According to r2SCAN, dolomite-type BaSn(BO3)2 (remark: without LO-TO splitting) has a highest Γ-point phonon frequency of 1240 cm^-1.

At the r2SCAN level, tetragonal MgZr3N4 (I4/mmm, tetragonal) (remark: In frozen waves, with the same functional and other k-points, the mode nearest to the one at 174 cm⁻¹ lies at 200, so that frequency is doubtful) shows a pressure coefficient of the highest-frequency mode of 4.4 cm-1/GPa, a Grüneisen parameter of the highest-frequency mode of 1.92, a minimum mode Grüneisen parameter for frequencies at or above 50 cm-1 of 1.37 and a bulk modulus B of 239 GPa.

At the r2SCAN level, tetragonal ordered Ba0.5Sr0.5CuSF (P4mm, tetragonal) shows a centre wavenumber of the strongest Raman band of 94 cm^-1, an area percentage of the strongest Raman peak of 37, a differential Raman cross section per unit volume of the strongest line of 650 ×10⁻⁹ per cm per sr, a Raman scattering efficiency integrated over the whole spectrum of 1700 ×10⁻⁹ per cm per sr and an average electronic dielectric constant of 5.01.

At the r2SCAN level, orthorhombic ordered MgSn0.5Ge0.5N2 (Pmn21, orthorhombic) (remark: signs depend on the cell's orientation) shows a piezoelectric modulus e15 of 0.42 C/m², a piezoelectric modulus e24 of 0.34 C/m², a piezoelectric modulus e31 of 0.50 C/m², a piezoelectric modulus e32 of 0.64 C/m² and a piezoelectric modulus e33 of -1.28 C/m².

At the r2SCAN level, monoclinic MgAu2F8 (P21/c, monoclinic) shows a strongest IR peak position of 572 cm^-1, an integrated intensity of the strongest infrared absorption band of 689 km/mol, a total infrared intensity of 2270 km/mol and a frequency of the highest polar LO mode of 660 cm^-1.

According to r2SCAN, tetragonal YPd2Si2 (I4/mmm, tetragonal) has an ω_p (E ∥ a) of 4.7 eV and a c-axis plasma frequency of 6.9 eV.

At the r2SCAN level, Sr3SiO5 (P4/ncc) shows a centre wavenumber of the strongest Raman band of 845 cm^-1, an area percentage of the strongest Raman peak of 28, a differential Raman cross section per unit volume of the strongest line of 33 ×10⁻⁹ per cm per sr, a Raman scattering efficiency integrated over the whole spectrum of 120 ×10⁻⁹ per cm per sr and an average electronic dielectric constant of 3.21.

According to r2SCAN, Tb2OS2 (P21/c) has a mean atomic volume of 20 Å3/atom.